First-principles data

free-standing Hf0.5Zr0.5O2 slab (parent phase: polar orthorhombic Pca21, orientation: (010), cation layers: 6), unpassivated surfaces, +1.5% equibiaxial strain, polar direction c, Hf and Zr ordered in alternate layers by r²SCAN+rVV10 (remark: this method missed its lab check; it may have no barrier to the lower form; only metastable) → cation layer 1–2 spacing change vs. bulk (layer 1 at surface, avg. of both sides) -4.2 %, cation layer 2–3 spacing change vs. bulk (layer 1 at surface, avg. of both sides) 0.4 %, cation layer 3–4 spacing change vs. bulk (layer 1 at surface, avg. of both sides) -1.1 %
cleavage of the Si–Si bond in the Si cluster model Si(SiH3)3-SiH3 by aqueous F⁻, microsolvated by 3 additional H2O, c(etchant) = 1 mol/L, direct path without an adduct by ωB97M-V/SMD//B3LYP-D4 (remark: this method missed its lab check) → activation free energy at 25 °C (largest rise from the reactants or any earlier minimum) 128.7 kJ/mol, log10 of the per-bond transition state theory rate in s⁻¹ at 25 °C in 1 M etchant -9.7, log_10 of the second-order transition-state theory rate constant per bond in M⁻¹ s⁻¹ (25 °C, dilute limit) -9.7